Task: estimate the DFT-HSE06 result for a N-for-O substitution neighboring a N-for-O substitution in cubic Y$_{2}$O$_{3}$ [Ia$\bar{3}$] (remark: N_O–N_O(+4) may not be converged; the host may rearrange around N_O–N_O(+4)).
Answer: magnetic moment (q = +4) 0 μ_B

Q: What does DFT-HSE06 give for a Si-for-Hf substitution neighboring a Mg-for-Hf substitution in monoclinic ordered Hf$_{0.5}$Zr$_{0.5}$O$_{2}$ [Pc] (modeled as an ordered alloy) (remark: the host may rearrange around Mg_Hf–Si_Hf(+1); a lower state of Mg_Hf–Si_Hf(+1) may be missing)?
A: The magnetic moment (q = +1) is 1 μ_B.

Q: What does DFT-HSE06 give for a N-for-O substitution neighboring an Al-for-Si substitution in zircon-type HfSiO$_{4}$ (remark: the host may rearrange around Al_Si–N_O(+2))?
A: The magnetic moment (q = +2) is 2 μ_B.

Task: estimate the DFT-HSE06 result for Ca on Hf's site next to Y on Hf's site in monoclinic HfO2 [P21/c].
Answer: magnetic moment (q = -3) 0 μ_B

Task: estimate the DFT-HSE06 result for the F interstitial neighboring C on a lattice site in c-Si.
Answer: magnetic moment (q = +1) 0 μ_B and magnetic moment (q = -1) 0 μ_B

Task: estimate the DFT-HSE06 result for the H interstitial neighboring a missing Si atom in zircon (ZrSiO$_{4}$).
Answer: magnetic moment (q = -3) 0 μ_B

Task: estimate the DFT-HSE06 result for Ga on Zn's site next to N on O's site in InGaZnO4 [P2/m] (an ordered alloy).
Answer: magnetic moment (q = +1) 1 μ_B and magnetic moment (q = 0) 0 μ_B

Q: What does DFT-HSE06 give for Ga on Al's site next to Si on Al's site in alpha-Al2O3 [R-3c] (remark: some electrons of Ga_Al–Si_Al(-3) may be the host's own)?
A: The magnetic moment (q = -3) is 0 μ_B.

Task: estimate the DFT-HSE06 result for a Se-for-S substitution neighboring a N-for-S substitution in 2H-MoS$_{2}$.
Answer: magnetic moment (q = 0) 1 μ_B

Task: estimate the DFT-HSE06 result for the H interstitial neighboring an O-for-N substitution in β-Si$_{3}$N$_{4}$.
Answer: magnetic moment (q = +2) 0 μ_B and magnetic moment (q = -2) 0 μ_B

Task: estimate the DFT-HSE06 result for the Li interstitial neighboring an Al-for-Ga substitution in monoclinic Ga$_{2}$O$_{3}$.
Answer: magnetic moment (q = +1) 0 μ_B

Q: What does DFT-HSE06 give for a N-for-O substitution neighboring an Al-for-Ge substitution in rutile GeO$_{2}$ (remark: Al_Ge–N_O(+3) has rearranged away from the named sites)?
A: The magnetic moment (q = +3) is 1 μ_B.

Q: What does DFT-HSE06 give for a tellurium divacancy in cubic CdTe?
A: The magnetic moment (q = +4) is 0 μ_B, the magnetic moment (q = +2) is 0 μ_B and the magnetic moment (q = 0) is 0 μ_B.

Task: estimate the DFT-HSE06 result for the F interstitial neighboring S on a lattice site in diamond-cubic Ge [Fd$\bar{3}$m].
Answer: magnetic moment (q = +1) 0 μ_B and magnetic moment (q = -1) 0 μ_B

Q: What does DFT-HSE06 give for a missing Ti atom neighboring a F-for-O substitution in anatase TiO$_{2}$ [I4$_{1}$/amd]?
A: The magnetic moment (q = -3) is 0 μ_B.

Task: estimate the DFT-HSE06 result for a zinc divacancy in cubic ZnTe [F$\bar{4}$3m] (remark: the host may rearrange around v_Zn–v_Zn(0); v_Zn–v_Zn can rearrange into a lower defect).
Answer: magnetic moment (q = 0) 0 μ_B

Task: estimate the DFT-HSE06 result for a missing N atom neighboring a Be-for-B substitution in zinc-blende BN.
Answer: magnetic moment (q = +2) 0 μ_B, magnetic moment (q = +1) 1 μ_B, magnetic moment (q = 0) 0 μ_B and magnetic moment (q = -1) 1 μ_B

Task: estimate the DFT-HSE06 result for a missing Ge atom neighboring an As-for-Si substitution in zinc-blende Si$_{0.5}$Ge$_{0.5}$ [F$\bar{4}$3m] (modeled as an ordered alloy) (remark: As_Si–v_Ge(0) can rearrange into a lower defect).
Answer: magnetic moment (q = 0) 1 μ_B

Q: What does DFT-HSE06 give for a Ge-for-Zr substitution neighboring a Ca-for-Zr substitution in baddeleyite (ZrO$_{2}$) (remark: the host may rearrange around Ca_Zr–Ge_Zr(0))?
A: The magnetic moment (q = 0) is 0 μ_B.

Task: estimate the DFT-HSE06 result for a Ga-for-Sn substitution neighboring an Al-for-Sn substitution in rutile SnO$_{2}$ (remark: the host may rearrange around Al_Sn–Ga_Sn(+1); a lower state of Al_Sn–Ga_Sn(+1) may be missing).
Answer: magnetic moment (q = +1) 1 μ_B

Task: estimate the DFT-HSE06 result for the Al–vacancy pair in cubic C [Fd$\bar{3}$m].
Answer: magnetic moment (q = +1) 0 μ_B, magnetic moment (q = 0) 1 μ_B, magnetic moment (q = -1) 2 μ_B and magnetic moment (q = -2) 1 μ_B

Task: estimate the DFT-HSE06 result for a Sn-for-In substitution neighboring a Si-for-In substitution in zinc-blende InP.
Answer: magnetic moment (q = +2) 0 μ_B

Q: What does DFT-HSE06 give for a Zn-for-Ga substitution neighboring an In-for-Ga substitution in α-GaN?
A: The magnetic moment (q = 0) is 1 μ_B and the magnetic moment (q = -1) is 0 μ_B.

Q: What does DFT-HSE06 give for the H interstitial neighboring an Y-for-Ca substitution in cubic CaF$_{2}$ (remark: the host may rearrange around Y_Ca–H_i(-2))?
A: The magnetic moment (q = -2) is 0 μ_B.